Simulation summary

We ran PBEsol on r2SCAN+rVV10 geometries on a (100) superlattice of anatase TiO2 and ZrO2 (3 and 1 cation planes in turn, stress-free, space group P21/m, the ideal anatase cell's axes) (remark: not checked against measurements) and found that its average titanium Born charge along a is 6.29 e, its mean Ti BEC along b is 6.30 e, its mean Born effective charge Z*_cc of Ti is 5.50 e, its average zirconium Born charge along a is 6.02 e, its mean Zr BEC along b is 5.50 e and its mean Born effective charge Z*_cc of Zr is 5.45 e.

We ran PBEsol on r2SCAN+rVV10 geometries on a rutile cell of 16 TiO₂ formula units with 1 Ti replaced with Sc and 1 Li inserted interstitially (lowest arrangement found, stress-free, space group P1, the ideal rutile cell's axes a ≤ b) (remark: not checked against measurements; the rutile cell can't hold a distortion that may lower it) and found that its average titanium Born charge along a is 5.88 e, its mean Ti BEC along b is 6.01 e, its mean Born effective charge Z*_cc of Ti is 7.32 e, its average scandium Born charge along a is 4.50 e, its mean Sc BEC along b is 4.50 e and its mean Born effective charge Z*_cc of Sc is 5.09 e.

We ran PBEsol on r2SCAN+rVV10 geometries on CaTiO₃ (perovskite, 8 f.u. cell, 1 Ba in place of Ca, 1 Zr in place of Ti) (one quasi-random cell, stress-free, space group P1, pseudocubic axes a ≤ b ≤ c) (remark: not checked against measurements) and found that its average titanium Born charge along a is 6.56 e, its mean Ti BEC along b is 6.03 e, its mean Born effective charge Z*_cc of Ti is 5.78 e, its average zirconium Born charge along a is 6.23 e, its mean Zr BEC along b is 6.33 e and its mean Born effective charge Z*_cc of Zr is 6.21 e.

We ran PBEsol on r2SCAN+rVV10 geometries on perovskite SrTiO₃ with 6 Sr replaced by Pb in a supercell of 8 formula units (one quasi-random cell, stress-free, space group P4mm, pseudocubic axes a ≤ b ≤ c) (remark: not checked against measurements) and found that its average titanium Born charge along a is 6.45 e, its mean Ti BEC along b is 6.45 e, its mean Born effective charge Z*_cc of Ti is 5.37 e, its average oxygen Born charge along a is -3.30 e, its mean O BEC along b is -3.30 e and its mean Born effective charge Z*_cc of O is -2.90 e.

When (Bi, Ta) co-doped anatase TiO₂ (1 Bi_Ti + 1 Ta_Ti in 16 f.u.) (lowest arrangement found, stress-free, space group P1, the ideal anatase cell's axes a ≤ b) is calculated with PBEsol on r2SCAN+rVV10 geometries (remark: not checked against measurements), the average titanium Born charge along a is 6.31 e, the mean Ti BEC along b is 6.36 e, the mean Born effective charge Z*_cc of Ti is 5.47 e, the average bismuth Born charge along a is 4.87 e, the mean Bi BEC along b is 5.01 e and the mean Born effective charge Z*_cc of Bi is 4.95 e.

When perovskite BaTiO₃ with 4 Ba replaced by Pb in a supercell of 8 formula units (one quasi-random cell, stress-free, space group P42mc, pseudocubic axes a ≤ b ≤ c) is calculated with PBEsol on r2SCAN+rVV10 geometries (remark: not checked against measurements), the average titanium Born charge along a is 6.54 e, the mean Ti BEC along b is 6.54 e, the mean Born effective charge Z*_cc of Ti is 5.25 e, the average oxygen Born charge along a is -3.25 e, the mean O BEC along b is -3.25 e and the mean Born effective charge Z*_cc of O is -2.83 e.